With r²SCAN+rVV10, we obtain for Mg4Te3S(0 1 0) (space group Pmn21) (terminated by Mg2Te2 over MgS) a Δz of surface Mg (positive away from the slab center) of -0.55 Å and a Δz of surface Te (positive away from the slab center) of 0.23 Å.
With r2SCAN, we obtain for the (011) surface of MgB7 (space group Imma) (ending in 2 B over MgB2) a Δz of surface B (positive away from the slab center) of -0.07 Å.
With r2SCAN, we obtain for the (20-1) surface of NiCr2S4 (space group C2/m) (ending in S over Cr) a Δz of surface S (positive away from the slab center) of 0.02 Å.
With r2SCAN, we obtain for Sc2Ni2In(1 1 0) (space group P4/mbm) (terminated by a half layer of In over Sc) a Δz of surface In (positive away from the slab center) of -0.07 Å.
Calculations on Cu2CdSiSeS3(0 1 0) (space group Cm) (terminated by Cu over S) with r2SCAN yield a Δz of surface Cu (positive away from the slab center) of -0.64 Å.
With r2SCAN, we obtain for the (100) surface of Ag2Cr2O7 (space group P-1) (ending in O over O and O) a Δz of surface O (positive away from the slab center) of 0.00 Å.
With r2SCAN, we obtain for AlTi3N4(1 1 0) (space group Pm-3m) (terminated by a half layer of Ti2N2 over AlTiN2) a Δz of surface Ti (positive away from the slab center) of -0.25 Å and a Δz of surface N (positive away from the slab center) of -0.12 Å.
Calculations on orthorhombic Ni3Sb(0 0 1) (terminated by NiSb over 2 Ni) with r2SCAN yield a Δz of surface Ni (positive away from the slab center) of -0.17 Å and a Δz of surface Sb (positive away from the slab center) of 0.09 Å.
With r²SCAN+U, we obtain for CrCl2(1 1 0) (space group Pnnm) (terminated by Cl over Cl and 2 Cr) a Δz of surface Cl (positive away from the slab center) of -0.04 Å.
Calculations on the (001) surface of ScTi2 (space group Cmcm) (ending in ScTi2 over ScTi2) with r2SCAN yield a Δz of surface Sc (positive away from the slab center) of 0.13 Å and a Δz of surface Ti (positive away from the slab center) of -0.18 Å.
Calculations on the (110) surface of SmRh3B (space group Pm-3m) (ending in half a plane of Rh over SmRhB) with r2SCAN yield a Δz of surface Rh (positive away from the slab center) of -0.21 Å.
Calculations on the (010) surface of Au3F8 (space group P21/c) (ending in F over Au) with r²SCAN+rVV10 yield a Δz of surface F (positive away from the slab center) of 0.07 Å.
Calculations on tetragonal Mo5Si3(1 0 0) (space group I4/mcm) (terminated by Mo over Si) with r2SCAN yield a Δz of surface Mo (positive away from the slab center) of -0.37 Å.
With r²SCAN+rVV10, we obtain for the (110) surface of Cs2P3 (space group Fmmm) (ending in Cs over 2 P) a Δz of surface Cs (positive away from the slab center) of -0.01 Å.
With r2SCAN, we obtain for Sc4Ir7Ge6(1 0 0) (space group Im-3m) (terminated by a half layer of Sc4Ir2 over Ge) a Δz of surface Sc (positive away from the slab center) of -0.24 Å and a Δz of surface Ir (positive away from the slab center) of -0.14 Å.
Calculations on C12H12F4O8Zn(1 1 0) (space group P-1) (terminated by H over H3O3) with r²SCAN+rVV10 yield a Δz of surface H (positive away from the slab center) of -0.03 Å.
Calculations on the (10-10) surface of Zr3Fe3GaGe2 (space group P-62m) (ending in Zr over Ge) with r2SCAN yield a Δz of surface Zr (positive away from the slab center) of -0.18 Å.
With r²SCAN+rVV10, we obtain for the (010) surface of Sr2BiGeS5 (space group Cmc21) (ending in S over Bi) a Δz of surface S (positive away from the slab center) of -0.15 Å.
With r2SCAN, we obtain for Pd3Pt2Ag(1 0 0) (space group P4/mmm) (terminated by a half layer of Pt2Ag over 3 Pd) a Δz of surface Pt (positive away from the slab center) of -0.31 Å and a Δz of surface Ag (positive away from the slab center) of -0.05 Å.
With r2SCAN, we obtain for the (001) surface of CsCN7 (space group P212121) (ending in N over N) a Δz of surface N (positive away from the slab center) of -0.17 Å.
Calculations on TmNiGa(1 0 1) (space group Pnma) (terminated by TmNi over Tm) with r2SCAN yield a Δz of surface Ni (positive away from the slab center) of -0.70 Å and a Δz of surface Tm (positive away from the slab center) of -0.17 Å.
With r2SCAN, we obtain for the (10-11) surface of MoRu3 (space group P63/mmc) (ending in MoRu over 2 Ru) a Δz of surface Ru (positive away from the slab center) of -0.19 Å and a Δz of surface Mo (positive away from the slab center) of -0.24 Å.
Calculations on La5Pt2(1 1 0) (space group C2/c) (terminated by La over LaPt) with r2SCAN yield a Δz of surface La (positive away from the slab center) of -0.38 Å.
Calculations on BaHf2F11(0 1 0) (space group Ibam) (terminated by a half layer of BaF over 2 F) with r2SCAN yield a Δz of surface Ba (positive away from the slab center) of -0.39 Å and a Δz of surface F (positive away from the slab center) of -0.16 Å.
With r²SCAN+U, we obtain for MnWO3(0001) (space group R-3) (terminated by Mn over 3 O) a Δz of surface Mn (positive away from the slab center) of -0.41 Å.
With r²SCAN+rVV10, we obtain for GaS2(0 1 0) (space group P-1) (terminated by S over S and 2 Ga) a Δz of surface S (positive away from the slab center) of 0.03 Å.
With r²SCAN+U, we obtain for Ti2VO4(0 1 0) (space group Fdd2) (terminated by 2 O over Ti2V) a Δz of surface O (positive away from the slab center) of -0.06 Å.
With r2SCAN, we obtain for Mg3TaRh4(0 1 1) (space group Pmmm) (terminated by a half layer of MgRh over MgRh and TaRh) a Δz of surface Mg (positive away from the slab center) of -0.17 Å and a Δz of surface Rh (positive away from the slab center) of -0.23 Å.
With r2SCAN, we obtain for the (001) surface of BiCu3S3 (space group P212121) (ending in Cu over S) a Δz of surface Cu (positive away from the slab center) of -1.23 Å.
With r2SCAN, we obtain for LaY2TaO7(0 1 1) (space group Cmcm) (terminated by O over 2 O) a Δz of surface O (positive away from the slab center) of -0.06 Å.
Calculations on the (1-10) surface of Nd2(C2O4)3·6H2O (space group P-1) (ending in H over half a plane of O2H2, H, H, half a plane of O, H, half a plane of O, NdOH (out of NdO2H2), O and CO2) with r²SCAN+rVV10 yield a Δz of surface H (positive away from the slab center) of 0.23 Å.
With r²SCAN+U, we obtain for the (001) surface of NaMn2H2Si3BO11 (space group P-1) (ending in H (out of NaH) over O, B, O, HO, O, O, Na (out of NaH), Si, Si and O) a Δz of surface H (positive away from the slab center) of 0.12 Å.